Computed values

At the RPBE//rev-vdW-DF2 level, the reaction SiCl2SiCl3* → SiCl3* + SiCl2* on Si/Ti-terminated Ti5Si3(0001) (remark: not checked against measurements; the program warned about an electronic state) shows a reaction energy (each species adsorbed separately) of -1.55 eV. At the PBE0-D3(BJ) on r2SCAN+rVV10 geometries level, the reaction Si-O + HCl → Si-Cl + H-O of one molecule with one Si-O bond in a-Si4O5N2 (one site selected for a low-lying transition state and product, d(Si–O) = 1.64 Å, ∠Si–O–Si = 94°, attacked Si with 3 O and 1 N neighbors, leaving O with 2 Si) (remark: the same calculation in r2SCAN+rVV10 missed its lab check on reaction energies; a learned potential made the glass) shows a reaction energy (from the free gas and the empty glass, negative if favourable) of -0.51 eV.